DFT results

According to harmonic transition-state theory on optB88-vdW//rev-vdW-DF2, the reaction Rh(acac)* + H* → Rh* + Hacac* on Rh(211) (Hacac: acetylacetone (enol), acac: acetylacetonate) (remark: the same calculation in rev-vdW-DF2 missed its lab check on barriers; the saddle is only one stage's, and another may be higher; DFT didn't follow the whole path) has a log10 of the forward rate constant in s⁻¹ (200 °C, per site at unit coverages) of 2.5, a log10 of the forward rate constant in s⁻¹ (300 °C, per site at unit coverages) of 4.4, a log10 of the forward rate constant in s⁻¹ (400 °C, per site at unit coverages) of 5.7 and a log10 of the backward rate constant in s⁻¹ (300 °C, per site at unit coverages) of 8.1.
According to DFT (r2SCAN), an As substitutional on Zn in ZnO (charge +3) (remark: such values missed their lab check, which had only other elements) has an initial-state Zn 2p binding-energy shift from the perfect crystal (mean over 3 atoms 3.3 Å from the defect's centre) of 1.57 eV and an initial-state Zn 2p binding-energy shift from the perfect crystal (mean over 9 atoms 3.4 Å from the defect's centre) of 1.56 eV.
At the DFT (r2SCAN) level, an O atom (bonded to 3 In and 1 Zn; 2.63 Å from the defect) at an O vacancy holding one H (charge -1; as H on metal; the missing O was bonded to 1 In, 1 Ga and 2 Zn; nearest metals Zn at 1.9 Å, Ga at 1.9 Å, In at 2.2 Å, Zn at 2.3 Å and Zn at 3.4 Å) in amorphous oxide with a metal composition of In:Ga:Zn = 5:1:6 (remark: not checked against measurements; a learned potential made the glass; it may ionize in a larger cell; metals trap two of the electrons, and in HSE06 such forms are almost never as stable as charge +1; without the cell's charged background, about 0.2 eV higher per unit of positive charge; with the core hole its sign may differ) shows an initial-state O 1s binding-energy shift (relative to its element's mean in the defect-free film) of 0.01 eV and an initial-state O 1s binding-energy shift (relative to the same atom without the defect) of -0.12 eV.
According to PBE0-D3(BJ), the gas-phase reaction WCl5(PH3) → WCl5 + PH3 has a W-P distance to the leaving ligand in the reactant of 2.565 Å, a total Wiberg-Mayer bond order to the leaving ligand of 0.51, a relaxed force constant of the bond that breaks of 107 N/m, a Bader charge on the leaving ligand in the reactant of 0.22 e and an electronic dissociation energy to unrelaxed fragments of 139 kJ/mol.
According to r2SCAN+rVV10, the reaction H* + H* → H2(g) (recombinative desorption) at two neighbouring top atoms (N-H and N-H) on H-passivated AlN(000$\bar{1}$) (H on three top atoms in four, 1.00 nm² cell) has a zero-point correction to the reaction energy (to the separated products) of -0.36 eV.
At the LAK on r2SCAN geometries level, a Ga atom (bonded to 5 O; 2.59 Å from the defect) at interstitial H (charge -1; as a hydroxyl; nearest metals Zn at 2.5 Å, Ga at 2.6 Å, In at 2.7 Å, Zn at 2.8 Å and Ga at 3.0 Å) in underdense amorphous InGaZnO$_4$ of density 5.53 g/cm³ (remark: such values missed their lab check; a learned potential made the glass; the structure isn't a minimum in HSE06; metals trap two of the electrons, and in HSE06 such forms are almost never as stable as charge +1; includes a lasting rearrangement of the glass) shows a quadrupole coupling C_Q of ⁷¹Ga of -18.6 MHz.
At the DFT (r2SCAN) level, wurtzite AlN with Zn on 16.7% of the cation sites and Hf on 16.7% of the cation sites ((0001) film at -2% biaxial strain, one quasi-random Al32Zn8Hf8N48 cell) (remark: the same calculation in HSE06 missed its lab check) shows a calculated band gap (counting any defect levels) of 2.25 eV.
At the DFT (r2SCAN) level, an extra Pb atom in organosilicate glass (SiCOH) with two methyl groups to three Si (charge +2, mean over cells' lowest sites) (remark: this method missed its lab check; the glass is a bond-switching model) shows a distance from Pb to its nearest atom of 2.46 Å.